First-principles data

DFT-r2SCAN gives an O atom (bonded to 2 Ga and 1 Zn; 3.61 Å from the defect) at interstitial H (charge +1; as a hydroxyl; nearest metals Ga at 2.3 Å, Zn at 2.4 Å, Zn at 2.5 Å, Ga at 2.6 Å and Zn at 3.2 Å) in a-InGaZnO4 (cooling rate 3 K/ps) (remark: not checked against measurements; a learned potential made the glass; without the cell's charged background, about 0.2 eV higher per unit of positive charge; with the core hole its sign may differ) an initial-state O 1s core-level binding energy shift relative to the O average in the defect-free film of 0.15 eV and an initial-state contribution to the O 1s binding energy shift, referenced to the same atom with no defect present of 0.11 eV.